{"compound": "InGaZnO4 in the amorphous state", "system": "O atom (bonded to 1 In and 3 Zn; 3.11 Å from the defect) at interstitial H (charge -1; as H on metal; nearest metals In at 1.9 Å, Ga at 2.0 Å, Zn at 2.6 Å, Ga at 3.1 Å and Zn at 3.4 Å)", "method": "r²SCAN", "remark": "such values missed their lab check; a learned potential made the glass; usually not the lowest form at this charge", "¹⁷O NMR quadrupolar coupling parameter C_Q [MHz]": 3.22, "EFG asymmetry parameter η": 0.16}